Computed values

| Crystal | Space group | Case | Functional | Remark | E_surf [J/m²] |
|---|---|---|---|---|---|
| Ge2Sb | R-3m | (0001) surface plane | DFT-r2SCAN | - | 0.04 |
| Fe5Be5GaSi4 | I4 | (100) surface, no spin | DFT-r2SCAN | - | 2.28 |
| Tb4CoCd | F-43m | (111) surface plane, spin-restricted | DFT-r2SCAN | - | 1.08 |
| LuVRu4Sn2 | P4/mmm | (111) surface plane | DFT-r2SCAN | - | 2.13 |
| AlSi5B23 | P1 | (1-11) surface plane | r2SCAN+rVV10 | may be polar | 2.27 |
| Mn3Fe4Pd | Fmmm | (113) surface plane | DFT-r2SCAN | - | 1.96 |
| B14Se5 | P21/m | (001) surface | r2SCAN+rVV10 | - | 0.84 |
| BaSrNi2O4 | I4/mmm | (001) surface plane | DFT-r2SCAN | - | 0.85 |
| LiBa2BiO | P4/mmm | (101) surface plane | r2SCAN+rVV10 | perhaps lowered by a distortion | 0.84 |
| LiTlGe7 | P-43m | (111) surface plane | DFT-r2SCAN | - | 0.72 |
| Fe3Ga2 | R-3m | (0001) surface | DFT-r2SCAN | - | 1.36 |
| BaCoPd4 | P-6m2 | (21-31) surface plane | DFT-PBEsol | - | 1.35 |